Calculations on the neutral Ag vacancy (V_Ag) (site 2 of 5) in intermetallic Ag₅Al₇ [Pm, No. 6] (24-atom cell) with r²SCAN yield a mean radial shift ⟨Δr⟩ of the defect's first neighbours (negative if inward) of -0.051 Å and a maximum host-atom displacement Δr_max of 0.096 Å.
With HSE06, we obtain for a neutral Zr vacancy in Mg2ZrO4 [C2/m] (42-atom cell) a mean radial shift ⟨Δr⟩ of the defect's first neighbours (negative if inward) of 0.194 Å and a maximum host-atom displacement Δr_max of 0.263 Å.
Calculations on a neutral Mg-on-Ca antisite (Mg_Ca) (site 2 of 2) in Ca₃MgO₄ (calcium magnesium oxide) [P4/mmm, No. 123] (32-atom cell) with r²SCAN yield a mean radial shift ⟨Δr⟩ of the defect's first neighbours (negative if inward) of -0.094 Å and a maximum host-atom displacement Δr_max of 0.123 Å.
Calculations on a neutral Sr-on-Ca antisite (Sr_Ca) (next to 4 Ba and 8 Ca) in intermetallic Ba₄Sr₄Ca₅ [P1̄, No. 2] (26-atom cell) with r²SCAN yield a mean radial shift ⟨Δr⟩ of the defect's first neighbours (negative if inward) of 0.045 Å and a maximum host-atom displacement Δr_max of 0.050 Å.